Crystal; Space group; System; Theory; Result
Sc3RhNi2; P4/mmm; -; r2SCAN; electronic DOS in a window of about ±0.2 eV centered on the Fermi energy 0.510 states/eV per atom
CaCu2GeSe4; I-42m; (100) face, film thickness 12.2 Å; r2SCAN; ionization potential (IP) 4.97 eV
Rb3KNa2Bi2; P3m1; -; HSE06; "calculated largest eigenvalue gap in the neighborhood of the Fermi level 0.392 eV; calculated energy of the lowest unoccupied state relative to the highest occupied state 0.392 eV"
μ-Ta7Ni6; -; (10-11) face, film thickness 8.3 Å; r2SCAN; "average distance from each atom to its closest neighbor 2.510 Å; slab thickness between the outermost nuclei 7.591 Å; minimum atomic pair distance r_min 2.332 Å"